## TiNiCuAl in F-43m, -1% biaxial strain in the (001) plane
DFT-r2SCAN results
mean atomic volume: 12.8 Å³/atom

## HfNb₃S₆ in R3̄
DFT-HSE06 results
mean atomic volume: 21.1 Å³/atom

## Ba2AuN in R-3m
DFT-r2SCAN results
mean atomic volume: 28.2 Å³/atom

## Ag2Al2SSe3 in C2
DFT (LDA) results
mean atomic volume: 22.5 Å³/atom